Calculations on In15SnBi4 (P4/mmm) with r2SCAN+rVV10 yield a density of states at the Fermi energy including spin-orbit interaction of 0.43 per eV per atom.
With DFT-r2SCAN, we obtain for WFe2Ni (I-4m2) a density of states at the Fermi energy including spin-orbit interaction of 0.56 per eV per atom and a spin-orbit-corrected cohesive energy E_coh of 5.19 eV/atom.
Calculations on Pd5SiSb (P4/mmm) with DFT-r2SCAN yield a density of states at the Fermi energy including spin-orbit interaction of 0.35 per eV per atom.
Calculations on Pt2PoO4 (I41/a) with DFT-r2SCAN yield a density of states at the Fermi energy including spin-orbit interaction of 0.52 per eV per atom.
Calculations on AgPt5Fe4 (P4/mmm) with DFT-r2SCAN yield a density of states at the Fermi energy including spin-orbit interaction of 0.62 per eV per atom.
With DFT-r2SCAN, we obtain for Ni4Sb (Imma) a density of states at the Fermi energy including spin-orbit interaction of 0.94 per eV per atom.
Calculations on ordered IrSn0.5Ge0.5 (P2_1/c) with DFT-r2SCAN yield a density of states at the Fermi energy including spin-orbit interaction of 0.39 per eV per atom.
With r2SCAN+rVV10, we obtain for Sc4SnBiTe2 (P2/m) a density of states at the Fermi energy including spin-orbit interaction of 0.31 per eV per atom.
With DFT-r2SCAN, we obtain for ZnAuAgBa (R3m) a density of states at the Fermi energy including spin-orbit interaction of 0.45 per eV per atom.
Calculations on RuI2Br (Ama2) with r2SCAN+rVV10 yield a density of states at the Fermi energy including spin-orbit interaction of 0.50 per eV per atom.
With DFT-r2SCAN, we obtain for SnY6S5 (C2/m) a density of states at the Fermi energy including spin-orbit interaction of 0.36 per eV per atom.
With r2SCAN+rVV10, we obtain for CrBa2Te3 (Pnma) a density of states at the Fermi energy including spin-orbit interaction of 0.46 per eV per atom.
Calculations on Sn2CuPdMg2Li2 (P-4m2) with DFT-r2SCAN yield a density of states at the Fermi energy including spin-orbit interaction of 0.19 per eV per atom.
Calculations on Au2ZrMg (P4/mmm) with DFT-r2SCAN yield a density of states at the Fermi energy including spin-orbit interaction of 0.47 per eV per atom.
With r2SCAN+rVV10, we obtain for SbAs (C2/m) a density of states at the Fermi energy including spin-orbit interaction of 0.04 per eV per atom.
Calculations on MnPd14Sn (P4/mmm) with DFT-r2SCAN yield a density of states at the Fermi energy including spin-orbit interaction of 1.00 per eV per atom.
With DFT-r2SCAN, we obtain for BaPt2BiAs (P21/m) a density of states at the Fermi energy including spin-orbit interaction of 0.61 per eV per atom.
With r2SCAN+rVV10, we obtain for Y6BiTe5 (C2/m) a density of states at the Fermi energy including spin-orbit interaction of 0.51 per eV per atom.
With DFT-r2SCAN, we obtain for WCrSi4 (P4/mmm) a density of states at the Fermi energy including spin-orbit interaction of 0.06 per eV per atom and a spin-orbit-corrected cohesive energy E_coh of 5.20 eV/atom.
With DFT-r2SCAN, we obtain for Sn16Rh4Ba3 (I4/mmm) a density of states at the Fermi energy including spin-orbit interaction of 0.41 per eV per atom.
Calculations on CrSb3S8 (R-3m) with r2SCAN+rVV10 yield a density of states at the Fermi energy including spin-orbit interaction of 0.25 per eV per atom.
With DFT-r2SCAN, we obtain for Ti8CuSn2 (C2/m) a density of states at the Fermi energy including spin-orbit interaction of 0.63 per eV per atom.
Calculations on RuNb2Ta2 (I4/mmm) with DFT-r2SCAN yield a density of states at the Fermi energy including spin-orbit interaction of 0.57 per eV per atom and a spin-orbit-corrected cohesive energy E_coh of 7.03 eV/atom.
With DFT-r2SCAN, we obtain for La2PdAu3Al4 (P-4m2) a density of states at the Fermi energy including spin-orbit interaction of 0.50 per eV per atom.
Calculations on SrNiSn3 (Cmmm) with DFT-r2SCAN yield a density of states at the Fermi energy including spin-orbit interaction of 0.37 per eV per atom.
Calculations on Mo3RbTe3 (P6_3/m) with r2SCAN+rVV10 yield a density of states at the Fermi energy including spin-orbit interaction of 0.12 per eV per atom.
Calculations on ZnY8As3Te4 (R-3m) with r2SCAN+rVV10 yield a density of states at the Fermi energy including spin-orbit interaction of 0.22 per eV per atom.
Calculations on CuPt2Pd5 (I4/mmm) with DFT-r2SCAN yield a density of states at the Fermi energy including spin-orbit interaction of 1.47 per eV per atom.
With DFT-r2SCAN, we obtain for PtV3N (Pmmm) a density of states at the Fermi energy including spin-orbit interaction of 0.50 per eV per atom and a spin-orbit-corrected cohesive energy E_coh of 5.61 eV/atom.
Calculations on SrFe2Sn2 (Pmmn) with DFT-r2SCAN yield a density of states at the Fermi energy including spin-orbit interaction of 0.57 per eV per atom.
Calculations on AgCrI4 (C2/m) with r2SCAN+U+rVV10 yield a density of states at the Fermi energy including spin-orbit interaction of 0.14 per eV per atom.
With DFT-r2SCAN, we obtain for YPt2CuGa (I-4m2) a density of states at the Fermi energy including spin-orbit interaction of 0.41 per eV per atom.